Simulation summary

At the DFT (LDA) level, a free-standing 2D crystal of ordered WS1.5Se0.5 (No. 8) (1 layer) (remark: doubtful) shows a CBM depth below vacuum of 3.77 eV. At the DFT (LDA) level, a sheet of MoSeTe (P-3m1) (4 layers) shows a CBM depth below vacuum of 3.94 eV. At the RPBE level, the (100) GeSi5 surface (No. 119) (7.8 Å film, hydrogen-capped) shows a CBM depth below vacuum of 3.42 eV. According to PW91, the (11-20) AlBN2 surface (No. 156) (4.3 Å film) has a CBM depth below vacuum of 3.14 eV.